Calculated properties

When Ta3V3Rh2 (R32) is calculated with DFT (r2SCAN), the mean Bader basin volume (Ta) is 15.7 Å³, the mean Bader basin volume (V) is 11.1 Å³ and the mean Bader basin volume (Rh) is 20.7 Å³.

When AuPtSr2 (Amm2) is calculated with DFT (r2SCAN), the mean Bader basin volume (Sr) is 20.1 Å³, the mean Bader basin volume (Pt) is 36.2 Å³ and the mean Bader basin volume (Au) is 34.7 Å³.

We ran DFT (r2SCAN) on SnPd8As2 (P-1) and found that its mean Bader basin volume (Pd) is 16.1 Å³, its mean Bader basin volume (Sn) is 16.5 Å³ and its mean Bader basin volume (As) is 14.5 Å³.

We ran r2SCAN+rVV10 on C5H10ErNO8 (P21) and found that its mean Bader basin volume (N) is 12.6 Å³, its mean Bader basin volume (H) is 4.6 Å³, its mean Bader basin volume (Er) is 12.3 Å³, its mean Bader basin volume (C) is 6.3 Å³ and its mean Bader basin volume (O) is 14.6 Å³.

We ran DFT (r2SCAN) on TlKSiF6 (P312) and found that its mean Bader basin volume (K) is 19.7 Å³, its mean Bader basin volume (Tl) is 33.8 Å³, its mean Bader basin volume (Si) is 2.3 Å³ and its mean Bader basin volume (F) is 15.9 Å³.

We ran DFT (r2SCAN) on AlTi3S6 (P-1) and found that its mean Bader basin volume (Al) is 4.6 Å³, its mean Bader basin volume (Ti) is 9.4 Å³ and its mean Bader basin volume (S) is 24.4 Å³.

When VNa2As2 (Ibam) is calculated with DFT (r2SCAN), the mean Bader basin volume (Na) is 10.5 Å³, the mean Bader basin volume (V) is 12.5 Å³ and the mean Bader basin volume (As) is 43.4 Å³.

When PtNi3 (Pmmm) is calculated with DFT (r2SCAN), the mean Bader basin volume (Ni) is 10.5 Å³ and the mean Bader basin volume (Pt) is 16.2 Å³.

When SnPt6Ba2P (C2/m) is calculated with DFT (r2SCAN), the mean Bader basin volume (Ba) is 25.5 Å³, the mean Bader basin volume (Pt) is 23.0 Å³, the mean Bader basin volume (Sn) is 19.6 Å³ and the mean Bader basin volume (P) is 13.4 Å³.

When Sc3Mg3Pt2Au (P-62m) is calculated with DFT (r2SCAN), the mean Bader basin volume (Sc) is 12.2 Å³, the mean Bader basin volume (Mg) is 6.4 Å³, the mean Bader basin volume (Pt) is 38.1 Å³ and the mean Bader basin volume (Au) is 41.1 Å³.

We ran DFT (r2SCAN) on SnCoGe (F-43m) and found that its mean Bader basin volume (Co) is 13.7 Å³, its mean Bader basin volume (Sn) is 19.3 Å³ and its mean Bader basin volume (Ge) is 18.2 Å³.

We ran r2SCAN+U on Ta2MnZn2O8 (C2/c) and found that its mean Bader basin volume (Zn) is 9.5 Å³, its mean Bader basin volume (Mn) is 9.8 Å³, its mean Bader basin volume (Ta) is 9.3 Å³ and its mean Bader basin volume (O) is 12.8 Å³.

When GaTh (Pnma) is calculated with DFT (r2SCAN), the mean Bader basin volume (Th) is 27.7 Å³ and the mean Bader basin volume (Ga) is 24.0 Å³.

When potassium hexafluorocuprate(III) (K3CuF6) (P21/c) is calculated with DFT (r2SCAN), the mean Bader basin volume (K) is 19.3 Å³, the mean Bader basin volume (Cu) is 7.0 Å³ and the mean Bader basin volume (F) is 15.8 Å³.

We ran DFT (r2SCAN) on tetragonal WCaSr2O6 and found that its mean Bader basin volume (Sr) is 17.0 Å³, its mean Bader basin volume (Ca) is 10.8 Å³, its mean Bader basin volume (W) is 8.4 Å³ and its mean Bader basin volume (O) is 14.2 Å³.

We ran DFT (r2SCAN) on Y2CaGe2 (P4/mbm) and found that its mean Bader basin volume (Ca) is 14.6 Å³, its mean Bader basin volume (Y) is 20.2 Å³ and its mean Bader basin volume (Ge) is 32.6 Å³.

We ran r2SCAN+rVV10 on C16H6CoN10 (P21/c) and found that its mean Bader basin volume (Co) is 8.8 Å³, its mean Bader basin volume (C) is 9.1 Å³, its mean Bader basin volume (N) is 20.3 Å³ and its mean Bader basin volume (H) is 6.1 Å³.

When Al4GaAu3Y2 (P-4m2) is calculated with DFT (r2SCAN), the mean Bader basin volume (Y) is 16.5 Å³, the mean Bader basin volume (Au) is 34.0 Å³, the mean Bader basin volume (Ga) is 22.5 Å³ and the mean Bader basin volume (Al) is 8.8 Å³.

We ran r2SCAN+U on RuCoF5 (C2/c) and found that its mean Bader basin volume (Co) is 9.5 Å³, its mean Bader basin volume (Ru) is 12.7 Å³ and its mean Bader basin volume (F) is 13.8 Å³.

We ran r2SCAN+rVV10 on ordered Sr0.5Ca0.5S (P63/mmc) and found that its mean Bader basin volume (Sr) is 19.2 Å³, its mean Bader basin volume (Ca) is 13.4 Å³ and its mean Bader basin volume (S) is 33.6 Å³.

When C7H8N2O3S (P-1) is calculated with r2SCAN+rVV10, the mean Bader basin volume (C) is 7.8 Å³, the mean Bader basin volume (H) is 4.9 Å³, the mean Bader basin volume (O) is 15.8 Å³, the mean Bader basin volume (N) is 16.3 Å³ and the mean Bader basin volume (S) is 22.0 Å³.

When CuY3Ge3 (C2/m) is calculated with DFT (r2SCAN), the mean Bader basin volume (Y) is 16.6 Å³, the mean Bader basin volume (Cu) is 16.7 Å³ and the mean Bader basin volume (Ge) is 26.7 Å³.

When ReK2Rb2CsO6 (C2/m) is calculated with DFT (r2SCAN), the mean Bader basin volume (Cs) is 31.7 Å³, the mean Bader basin volume (Rb) is 24.9 Å³, the mean Bader basin volume (K) is 18.9 Å³, the mean Bader basin volume (Re) is 8.9 Å³ and the mean Bader basin volume (O) is 15.4 Å³.

We ran DFT (r2SCAN) on AlFeCoS4 (P4122) and found that its mean Bader basin volume (Co) is 9.3 Å³, its mean Bader basin volume (Fe) is 13.0 Å³, its mean Bader basin volume (Al) is 4.6 Å³ and its mean Bader basin volume (S) is 22.4 Å³.

We ran DFT (r2SCAN) on CaRh3As2 (C2/m) and found that its mean Bader basin volume (Ca) is 12.8 Å³, its mean Bader basin volume (Rh) is 17.7 Å³ and its mean Bader basin volume (As) is 17.5 Å³.

We ran DFT (r2SCAN) on BiRhDy (P-62m) and found that its mean Bader basin volume (Dy) is 16.9 Å³, its mean Bader basin volume (Rh) is 23.1 Å³ and its mean Bader basin volume (Bi) is 26.2 Å³.

We ran DFT (r2SCAN) on CuPt14Ta (P4/mmm) and found that its mean Bader basin volume (Ta) is 11.2 Å³, its mean Bader basin volume (Pt) is 15.8 Å³ and its mean Bader basin volume (Cu) is 10.0 Å³.

We ran DFT (r2SCAN) on Au4Cu3Pd (P4/mmm) and found that its mean Bader basin volume (Pd) is 15.2 Å³, its mean Bader basin volume (Cu) is 10.9 Å³ and its mean Bader basin volume (Au) is 17.9 Å³.

When Al6Ca10Si13N30 (P1) is calculated with DFT (r2SCAN), the mean Bader basin volume (Ca) is 12.1 Å³, the mean Bader basin volume (Al) is 3.8 Å³, the mean Bader basin volume (Si) is 3.3 Å³ and the mean Bader basin volume (N) is 16.7 Å³.

We ran DFT (r2SCAN) on Ba2CuAu6Bi (C2/m) and found that its mean Bader basin volume (Ba) is 27.7 Å³, its mean Bader basin volume (Cu) is 14.9 Å³, its mean Bader basin volume (Au) is 26.3 Å³ and its mean Bader basin volume (Bi) is 31.1 Å³.

We ran DFT (r2SCAN) on Al2ZnNb (P4/mmm) and found that its mean Bader basin volume (Nb) is 19.1 Å³, its mean Bader basin volume (Zn) is 16.4 Å³ and its mean Bader basin volume (Al) is 12.8 Å³.

We ran r2SCAN+rVV10 on C6H5N3 (P21/m) and found that its mean Bader basin volume (C) is 10.7 Å³, its mean Bader basin volume (H) is 4.6 Å³ and its mean Bader basin volume (N) is 16.0 Å³.